Computed values

Compound & Functional & Remark & Hole barrier from the lower sheet into the upper [eV] \\
\hline
MoSeTe on WSe2 & r2SCAN+rVV10 with HSE06 band edges & this method failed a lab check: barrier for holes & -0.211 \\
phosphorene/HfNI heterobilayer & r2SCAN+rVV10 with HSE06 band edges & this method failed a lab check: barrier for holes & 0.137 \\
WTeSe on PtS2 & r2SCAN+rVV10 with HSE06 band edges & this method failed a lab check: barrier for holes & -1.46 \\
In2Se3-oct on BiITe & r2SCAN+rVV10 with HSE06 band edges & this method failed a lab check: barrier for holes & 0.989 \\